[r2SCAN+rVV10] AuLa5S4 (C2/m): average volume per atom = 26.2 Å^3/atom
[DFT (r2SCAN)] GdK3Sb2O6 (P-3m1): absolute local spin moment on Gd including SOC = 6.83 μ_B, net spin magnetisation including spin-orbit coupling = 6.97 μB per formula unit
[DFT (r2SCAN)] WTm6O12 (R-3): electron density-of-states effective mass = 11 m_e, effective conduction band density of states (300 K) = 9.8e+20 cm⁻³, splitting between the lowest and second-lowest conduction bands = 0.09 eV, hole effective mass = 3.4 m_e, mdh* = 11 m_e, effective density of states at the valence band edge at 300 K = 9.2e+20 cm⁻³
[r2SCAN+U] Sr3CoRu2O9 (P-3m1): magnitude of the Ru quadrupole coupling constant = 8.83 MHz, highest-frequency Ru NQR line = 2.63 MHz
[r2SCAN+rVV10] BaCu2Bi2 (P4/nmm): EFG Vzz (Ba) = 2.06 ×10²¹ V/m², (Vxx − Vyy)/Vzz at the Ba site = 0.00, magnitude of the Ba quadrupole coupling constant = 11.8 MHz, highest-frequency Ba NQR line = 5.88 MHz
[DFT (r2SCAN)] Nb7Ba8O24 (P3m1): net magnetization = 0.01 Bohr magnetons per atom
[DFT (r2SCAN)] Ta2C (P-31m): CIE L* = 76, colour parameter a* = -2, b* coordinate in CIELAB colour space = 0.00, CIE 1976 a,b chroma = 2
[r2SCAN+rVV10] ordered Rb0.25K0.5Na0.25Cl (Cmcm): hull distance = 60 meV per atom, atomisation energy per atom = 3.32 eV atom⁻¹, ρ = 2.21 g/cm^3